DFT results

crystal	space group	system	method	remark	result
AuAg4	I4/m	at 5 GPa	HSE06	-	density of states within about 0.2 eV of the Fermi energy 0.208 states/eV per atom
MoNb$_2$Hf	P4/mmm, #123	+1.5% shear strain between [001] and [100]	HSE06	without LO-TO splitting	maximum zone-center phonon frequency (no LO-TO splitting) 227 cm-1
CaTaIr	P4/nmm	on the lattice of CaHfIr	PBEsol	-	resistivity ρ at 300 K 15.7 μΩ·cm
Ga4S4TeSe	Imm2	-	MACE-MPA-0+D3(BJ) (machine-learned potential)	-	softest optical mode frequency at q = 0 (negative if unstable) 47.78 cm-1
Ca3SeC3	P-6m2	-1.5% uniaxial strain along [0001]	B3LYP	-	average volume per atom 19.3 Å^3/atom
AgTeF$_6$	Fm$\bar{3}$m, #225	+0.8% biaxial strain in the (111) plane	HISS	-	density of states within about 0.2 eV of the Fermi energy 0.239 states/eV per atom; strain-induced change in total energy 0.106 meV per atom; average in-plane stress (σ$_{xx}$ + σ$_{yy}$)/2 (tensile > 0) 0.093 GPa
Nb$_2$LuLaO$_8$	Cm, #8	+1% biaxial strain in the (001) plane	PET-MAD-S 1.6 (machine-learned potential)	-	strain-induced change in total energy 2.028 meV per atom; average in-plane stress (σ$_{xx}$ + σ$_{yy}$)/2 (tensile > 0) 2.365 GPa
Ga$_2$Co$_2$Ge	P$\bar{3}$m1, #164	-	HSE12	without LO-TO splitting	maximum zone-center phonon frequency (no LO-TO splitting) 282 cm-1